Calculated properties

Ru(0001), with a quarter layer of O in hcp hollows (2×2), C atom (in C2H5Zn; bonded to 2 H, C and Zn) of the adsorbed product of the step ZnEt2 → ZnEt* + Et*, coverage 0.99 per nm²; RPBE ΔSCF on r²SCAN+rVV10 geometries (remark: its lab check passed, but had no case like this; the product may have lower forms); carbon 1s electron binding energy below the Fermi level after calibration against a single experimental peak: 283.30 eV